Computed values

amorphous In-Ga mixed oxide with a molar In-to-Ga ratio of 2:1, In atom (bonded to 5 O; 2.99 Å from the defect) at interstitial H (charge +1; as a hydroxyl; nearest metals Ga at 2.4 Å, Ga at 2.4 Å, Ga at 2.4 Å, In at 2.8 Å and In at 2.9 Å) by HSE06 on r²SCAN geometries (remark: such values missed their lab check, which had only other elements; a learned potential made the glass) => ¹¹⁵In NMR quadrupolar coupling parameter C_Q 347 MHz
the aqueous cleavage of the B-O bond of B(OH)F-OSi(OH)3 (a cluster model of borosilicate glass) by OH⁻ with N(CH3)4⁺, 3 further explicit waters, etchant at 1 mol/L, its parts already together, associative path by ωB97M-V/C-PCM//B3LYP-D4 (remark: this method missed its lab check; the change with temperature is unreliable) => log10(k_Eyring/s⁻¹) per bond at 80 °C with 1 mol/L pre-associated etchant 3.7